Compound  Case  Functional  Remark  ΔBE(Zr 3d5/2) vs. the substrate peak [eV]
hydroxylated monoclinic ZrO2(-111), with 4.5 bridging OH per nm²  Zr atom (bonded to 3 N and 2 C, and to 2 O of the surface) of intact adsorbed ZrCp(NMe2)3, coverage 0.75 per nm²  HSE06 ΔSCF on r2SCAN+rVV10 geometries  its lab check passed, but had no case like this; partly dissociated, with a bond stretched by over 18%; a bond of the surface opens; less sure for a transition metal in a compound  -0.40